Calculated properties

formula, symmetry, case, functional, remark, electron affinity [eV]
CrF6InSn, #143, "ultrathin sheet, 1 layer thick", MS1, doubtful, 4.6